antipolar orthorhombic Pbca HfO₂ with cation fractions of 6.25% aluminum and 6.25% niobium (polar-phase (001) in-plane lattice, ε∥ = -2%, this phase in its lowest-energy epitaxial orientation, single quasirandom Hf₂₈Al₂Nb₂O₆₄ supercell) was studied in DFT-r2SCAN (remark: not checked against measurements), where its energy referenced to the polar Pca21 film equals -6.6 meV per formula unit.
Within DFT (LDA), Hf₀.₅Zr₀.₅O₂ with the monoclinic P21/c structure, Ba acceptors on 3.12% of the cation sublattice, O-site vacancies (1.56%) providing charge compensation (polar-phase (001) in-plane lattice, ε∥ = -3%, this phase in its lowest-energy epitaxial orientation, single quasirandom Zr₁₆Hf₁₅BaO₆₃ supercell) (remark: not checked against measurements) is found to have an energy referenced to the polar Pca21 film of -17.0 meV per formula unit.